Computed values

With TASK, we obtain for a vacant O site near the interface of orthorhombic-phase Hf0.5Zr0.5O2(100) on amorphous Al2O3 (site in the amorphous Al2O3 film, 2.9 Å off interface 2, CN = 3 (Al)) (remark: one site in one model; a metastable level in HSE06; the same calculation in HSE06 missed its lab check) an Et − EV (+1/0, o-Hf0.5Zr0.5O2) of 3.81 eV. Calculations on an O vacancy with added 2 H near the interface of orthorhombic Hf0.5Zr0.5O2(100) on amorphous SiO2 (3.0 Å into the orthorhombic Hf0.5Zr0.5O2 from interface 1) with r2SCAN meta-GGA (remark: one site in one model; a metastable level in HSE06; the same calculation in HSE06 missed its lab check) yield an Et − EV (+2/+1, o-Hf0.5Zr0.5O2) of 3.98 eV and an Et − EV (+1/0, o-Hf0.5Zr0.5O2) of 1.51 eV.